Computed values

Compound  Case  Functional  Remark  Oxygen-17 quadrupolar coupling C_Q [MHz]
amorphous InGaZnO4 (cooled at 3 K/ps)  O atom (bonded to 1 In and 2 Ga; 3.56 Å from the defect) at an O vacancy holding one H (charge -1; as H on metal; the missing O was bonded to 1 In, 1 Ga and 2 Zn; nearest metals Zn at 1.6 Å, Zn at 1.9 Å, Ga at 2.2 Å, In at 2.6 Å and Ga at 3.0 Å)  LAK on r2SCAN geometries  such values missed their lab check; a learned potential made the glass; metals trap two of the electrons, and in HSE06 such forms are almost never as stable as charge +1; the sign means little, as η is near 1  -2.33